GFN1-xTB (tight binding) run on ordered InP0.375As0.625 in Pm, Pm atomic arrangement with 42% mixed pairs finished: energy relative to the Amm2 ordering with 42% unlike pairs = -0.568 meV per atom